DFT results

Compound; Symmetry; Functional; Result
potassium silver sulfide (K2Ag4S3); C2/m; HSE06; calculated energy band gap 0.87 eV
titanium vanadium carbide (Ti2V2C3); C2/m; r²SCAN; ΔHf -0.82 eV atom⁻¹